DFT results

Within r2SCAN meta-GGA, Cs2KTl3F6 (C2/m) is found to have a b-axis hole mass mh,b of 2.4 m0, a valence-band hole effective mass at an angle of 2° to the reciprocal axis c* of 8.5 m0 and a hole eff. mass (2° from a) of 29 m0.

Within r2SCAN meta-GGA, HfTi2As (Cmcm) is found to have an absolute value of the nuclear quadrupole coupling constant of titanium of 11.0 MHz, a highest ν_NQR(Ti) of 2.28 MHz, an EFG Vzz (As) of 2.40 ×10²¹ V/m², a ηQ(As) of 0.90, an absolute value of the nuclear quadrupole coupling constant of arsenic of 18.1 MHz and a highest ν_NQR(As) of 10.2 MHz.

Within r2SCAN+U, alpha-iron(II) molybdate is found to have a Fe 3d electron count per atom (filled states) of 6.1, an occupied Fe 3d band center relative to the valence band maximum of -3.66 eV, a Mo 4d electron count per atom (filled states) of 3.3, an occupied Mo 4d band center relative to the valence band maximum of -5.89 eV, an O 2p electron count per atom (filled states) of 4.9 and an occupied O 2p band center relative to the valence band maximum of -4.40 eV.

NiCu5 (Amm2) was studied in r2SCAN meta-GGA, where its mean net atomic charge of Ni from Bader analysis equals -0.08 e and its mean net atomic charge of Cu from Bader analysis equals 0.02 e.